Simulation summary

B_Si at the (211) twin boundary in C11b WSi₂, one segregated atom for every 0.85 nm² of boundary; r2SCAN meta-GGA (remark: not checked against measurements); segregation energy from a substitutional site in bulk WSi2 (negative if bound) (most stable site) -1.15 eV